We ran r2SCAN+rVV10 with HSE06 band edges on tetragonal BiOF(001) on trigonal BaMg2P2(0001) and found that its valence offset (film less substrate) is -3.37 eV and its conduction offset (film less substrate) is -0.919 eV.
We ran r2SCAN+rVV10 with HSE06 band edges on orthorhombic Ag2SO4(011) on cubic GaAs(110) and found that its valence offset (film less substrate) is -2.36 eV and its conduction offset (film less substrate) is -0.504 eV.
When a fcc Ag(100)/cubic PbTe(100) junction is calculated with r2SCAN+rVV10 (remark: this method failed a lab check: work of separation), the work of separation is 1.03 J/m².
When I4/mmm TiAl3(101) on Pnma InSbS3(001) is calculated with r2SCAN+rVV10, the shortest distance across is 2.30 Å and the interface dipole is 0.147 eV.
When P-3m1 MgCl2(0001) on R-3c Al2O3(0001) is calculated with r2SCAN+rVV10 with HSE06 band edges, the valence offset (film less substrate) is -1.92 eV and the conduction offset (film less substrate) is -3.12 eV.
When Yb on Ge(001) is calculated with r²SCAN, the interface energy is -2.02 J/m².
We ran r²SCAN on D019 ZrNi3 (No. 194) and found that its shear modulus is 78 GPa and its Young's modulus is 205 GPa.
We ran r2SCAN+rVV10 on a fcc Co(110)/cubic SrMg(110) junction and found that its work of separation is 2.61 J/m², its shortest distance across is 2.69 Å and its contact potential is 1.77 eV.
We ran r2SCAN+rVV10 with HSE06 band edges on monoclinic LaNbO4(22-1) on orthorhombic TlF3(101) and found that its valence offset (film less substrate) is 2.65 eV and its conduction offset (film less substrate) is 4.67 eV.
When the LaOBr/HfS3 vdW heterojunction is calculated with r2SCAN+rVV10 with HSE06 band edges (remark: this method failed a lab check: barrier for holes), the hole barrier from the lower sheet into the upper is 1.34 eV.
When a cubic Xe(100)/cubic antiperovskite Ca3PN(100) junction is calculated with r2SCAN+rVV10, the work of separation is 0.142 J/m², the shortest distance across is 3.46 Å and the interface dipole is -0.477 eV.
When the ZnCdSe (Zn content 37.5%)/Zn0.1875Cd0.6875Mg0.125S0.8125Se0.1875 heterojunction on a (001) InP substrate is calculated with HSE06 with spin–orbit coupling, the electron barrier from the first layer into the second is 0.129 eV, the hole barrier from the first layer into the second is 0.498 eV, the calculated first layer's gap is 1.62 eV and the calculated second layer's gap is 2.25 eV.
We ran HSE06 with r2SCAN's spin-orbit shift on Ca(OH)2 on SbI3 and found that its calculated lower sheet's gap is 2.42 eV and its calculated upper sheet's gap is 5.13 eV.
We ran r2SCAN with HSE06 band edges on a CoAl contact on AlGaAs2(110) (remark: this method failed a lab check: a barrier's change between two contacts on one III–V crystal; this method failed a lab check: a barrier's change between two nitrides or other such compounds on Si or Ge) and found that its electron barrier is 0.655 eV and its hole barrier is 1.08 eV.
When Pb(111) bonded to Mo2N(100) is calculated with r2SCAN+rVV10, the work of separation is 1.72 J/m², the work of adhesion (at most twice the metal's surface energy) is 0.931 J/m², the contact angle is 0 degrees and the spacing is 2.55 Å.
We ran r2SCAN+rVV10 on a hexagonal Nd(0001)/hexagonal Pm(0001) junction and found that its work of separation is 1.95 J/m², its shortest distance across is 3.56 Å and its contact potential is 0.0290 eV.